First-principles data

Ca$_{2}$La$_{2}$Ru (space group P4/mmm, no. 123), neutral antisite Ca on the La sublattice, 30-atom simulation cell, with respect to the elemental phases by HSE06 hybrid DFT (remark: doubtful: it includes the strain energy of another functional's geometry) → defect formation energy 0.3 eV
Sr$_{2}$Au$_{3}$CuGa$_{4}$ (space group C222, no. 21), neutral Cu interstitial, 30-atom simulation cell, with respect to the elemental phases by r2SCAN+SOC (remark: doubtful: it includes the strain energy of another functional's geometry) → defect formation energy 1.0 eV
MgTiCu$_{4}$ (space group P4/mmm, no. 123), neutral Cu vacancy (14-fold site), 24-atom simulation cell, with respect to the elemental phases by DFT (PBEsol) → defect formation energy 1.4 eV
La$_{3}$Si$_{2}$N$_{3}$O$_{4}$ (space group I-4m2, no. 119), neutral N vacancy (site 1 of 2), 48-atom simulation cell, with respect to the elemental phases by DFT (PBEsol) → defect formation energy 2.9 eV
LaPt$_{3}$Al$_{2}$ (space group Cmcm, no. 63), neutral La vacancy, 24-atom simulation cell, with respect to the elemental phases by optB88-vdW (remark: doubtful: it includes the strain energy of another functional's geometry) → defect formation energy 4.8 eV
Sb$_{4}$Te$_{2}$S (space group R-3m, no. 166), neutral antisite Sb on the Te sublattice, 28-atom simulation cell, with respect to the elemental phases by DFT-LDA (remark: doubtful: it includes the strain energy of another functional's geometry) → defect formation energy 0.4 eV
Ca$_{2}$Pt$_{3}$CuGa$_{4}$ (space group P-4m2, no. 115), neutral Ga vacancy (site 1 of 3), 30-atom simulation cell, with respect to the elemental phases by r2SCAN meta-GGA → defect formation energy 1.7 eV
wurtzite BP, neutral P interstitial, 36-atom supercell, B-rich conditions by DFT (PBEsol) → defect formation energy 8.0 eV